Formula	Symmetry	System	Functional	V/N [Å³/atom]
AgScTeSe	P2/m	-	PBEsol	23
NbSrNO<sub>2</sub>	Ima2	at p = 15 GPa	PBEsol	12
copper barium tin sulfide (BaCu<sub>2</sub>SnS<sub>4</sub>)	I222	at p = 1 GPa	PBEsol	22
In<sub>3</sub>AgIr<sub>2</sub>Y<sub>3</sub>	P-62m	at p = 2 GPa	r2SCAN	21